| crystal | system | theory | remark | result |
|---|---|---|---|---|
| InGaZnO4 (amorphous, low density, 5.53 g/cm³) | Ga atom (bonded to 4 O; 3.69 Å from the defect) at interstitial H (charge -1; as H on metal; nearest metals In at 1.7 Å, Ga at 2.9 Å, In at 2.9 Å, Ga at 3.4 Å and Ga at 3.5 Å) | LAK on r²SCAN geometries | such values missed their lab check; a learned potential made the glass; usually not the lowest form at this charge; includes a lasting rearrangement of the glass; the sign means little, as η is near 1 | quadrupole coupling C_Q of ⁷¹Ga 18.2 MHz |
| non-crystalline In–Ga–Zn oxide with [In]:[Ga]:[Zn] = 1:3:2 | Ga atom (bonded to 4 O; 2.11 Å from the defect) at an O vacancy holding one H (charge +1; as H on metal; the missing O was bonded to 2 Ga and 1 Zn; nearest metals Ga at 1.7 Å, Zn at 1.9 Å, Ga at 2.1 Å, Ga at 2.9 Å and In at 3.5 Å) | HSE06 on r²SCAN geometries | such values missed their lab check; a learned potential made the glass | quadrupole coupling C_Q of ⁷¹Ga 25.3 MHz |
| amorphous Ga2O3 | Ga atom (bonded to 4 O; 3.66 Å from the defect) at an O vacancy (charge 0; the missing O was bonded to 3 Ga; nearest metals Ga at 1.4 Å, Ga at 1.6 Å, Ga at 2.1 Å, Ga at 3.0 Å and Ga at 3.4 Å) | LAK on r²SCAN geometries | such values missed their lab check; a learned potential made the glass | quadrupole coupling C_Q of ⁷¹Ga -11.6 MHz |
| non-crystalline In–Ga–Zn oxide with [In]:[Ga]:[Zn] = 1:2:1 | Ga atom (bonded to 5 O; 3.95 Å from the defect) at interstitial H (charge +1; as a hydroxyl; nearest metals Zn at 2.4 Å, In at 2.6 Å, In at 2.6 Å, Ga at 2.9 Å and Ga at 3.0 Å) | LAK on r²SCAN geometries | such values missed their lab check; a learned potential made the glass | quadrupole coupling C_Q of ⁷¹Ga -29.0 MHz |
| amorphous In-Ga-O with In:Ga = 1:5 | Ga atom (bonded to 4 O; 3.23 Å from the defect) at an O vacancy holding one H (charge +1; as H on metal; the missing O was bonded to 3 Ga; nearest metals Ga at 1.8 Å, Ga at 2.2 Å, Ga at 2.3 Å, Ga at 2.8 Å and Ga at 3.4 Å) | DFT-r2SCAN | such values missed their lab check; a learned potential made the glass | quadrupole coupling C_Q of ⁷¹Ga 18.9 MHz; field-gradient asymmetry η 0.67 |
| non-crystalline In–Ga–Zn oxide with [In]:[Ga]:[Zn] = 1:3:6 | Ga atom (bonded to 4 O; 2.50 Å from the defect) at interstitial H (charge +1; as a hydroxyl; nearest metals Zn at 2.4 Å, Ga at 2.4 Å, Ga at 2.5 Å, Ga at 2.5 Å and Zn at 2.6 Å) | LAK on r²SCAN geometries | such values missed their lab check; a learned potential made the glass; includes a lasting rearrangement of the glass | quadrupole coupling C_Q of ⁷¹Ga 22.6 MHz |
| non-crystalline In–Ga–Zn oxide with [In]:[Ga]:[Zn] = 1:4:1 | Ga atom (bonded to 4 O at 1.84 to 1.87 Å), undefected host, quenched structure no. 1 | LAK on r²SCAN geometries | such values missed their lab check; a learned potential made the glass | quadrupole coupling C_Q of ⁷¹Ga 24.3 MHz |
| non-crystalline In–Ga–Zn oxide with [In]:[Ga]:[Zn] = 2:1:1 | Ga atom (bonded to 6 O; 3.88 Å from the defect) at an O vacancy (charge +2; the missing O was bonded to 2 Ga and 1 Zn; nearest metals Zn at 2.0 Å, Ga at 2.2 Å, Ga at 2.3 Å, Ga at 2.5 Å and Ga at 3.3 Å) | LAK on r²SCAN geometries | such values missed their lab check; a learned potential made the glass | quadrupole coupling C_Q of ⁷¹Ga -25.7 MHz |